Computed values

* Ru₃RhPt₂ [P3m1]: GGA-PBEsol average DOS within approximately ±0.2 eV of the Fermi level 1.094 states/eV per atom
* Fe3Pd8 [C2/m]: EAM (force field) lowest zone-center optical phonon frequency (negative if imaginary) 65.58 1/cm